DFT results

| Formula | Symmetry | System | Functional | Remark | Mean electron mass [m_e] | measured |
|---|---|---|---|---|---|---|
| lonsdaleite (C) | P6_3/mmc | -1% biaxial strain in the (0001) plane | rSCAN | - | 0.37 | unstrained C (diamond, Fd-3m): electron mass = 0.386 m_e (single crystal, conductivity, time-resolved cyclotron resonance) |
| 24R-SiC | R3m | -1% biaxial strain in the (0001) plane | DFT (PBEsol) | - | 0.47 | unstrained SiC (phase not stated): electron mass = 0.6 m_e |
| Ag3PO4 | C2/c | +2% biaxial strain in the (010) plane | DFT-LDA | - | 0.62 | - |
| LuAl3O6 | R3 | - | r2SCAN meta-GGA | - | 0.42 | - |
| orthorhombic PbHfO3 | Pbam | +1% uniaxial strain along [010] | r2SCAN meta-GGA | - | 0.35 | - |
| La3Y3TaNbO14 | P1 | +1.6% biaxial strain in the (001) plane, other dimensions held | SCAN | doubtful | 1.80 | - |
| LuAgS2 | I4_1/amd | +1.6% biaxial strain in the (100) plane, other dimensions held | DFT (PBEsol) | - | 0.25 | - |
| MoSeTe | R3m | - | rVV10 | - | 0.60 | - |
| In4P2AsSb | Pm | - | mBJ | doubtful: the gap is so narrow that the bands may be inverted | 0.05 | - |
| H2O | P4_2nm | +3.6% uniaxial strain along [001] | rev-vdW-DF2 | - | 0.45 | - |
| ordered Mg3P0.5As1.5 | R-3m | - | DFT (PBE) | - | 0.08 | - |
| InGa2P3 | I-4m2 | - | DFT (PBEsol) | - | 0.10 | - |
| ScB4Al3N8 | Pm | - | r2SCAN meta-GGA | doubtful | 1.20 | - |
| RbH8ScN4 | P4/n | on the lattice of RbH8AlN4 | DFT (PBE) | - | 0.52 | - |
| InBN2 | P3m1 | - | DFT (PBEsol) | - | 0.14 | - |
| SnLa2TiO6 | R-3 | - | DFT (PBEsol) | doubtful | 2.49 | - |